Computed values

formula	symmetry	system	functional	result
VHfS4	I-4, #82	antiferromagnetic order between adjacent (110) planes	PBEsol	crystal density 4.107 g/cm^3; mean nearest-neighbour (NN) spacing 2.225 Å
Na2Co2TeO6	C2/m	-	PBEsol+DMFT	maximum long-time d-shell magnetic moment in the paramagnetic phase 2.875 Bohr magnetons; max. d-shell μ_inst 2.899 Bohr magnetons
Sn2ZnS3	I4/mmm, #139	-	r²SCAN+rVV10	cell volume per atom 22.8 Å³/atom
MnOsCo6Ga4	I4/mmm, #139	-	BEEF-vdW	density of states within about 0.4 eV of the Fermi energy 0.874 states/eV per atom; spin polarization around the Fermi energy 9.29 %; maximum site-projected spin moment 2.287 Bohr magnetons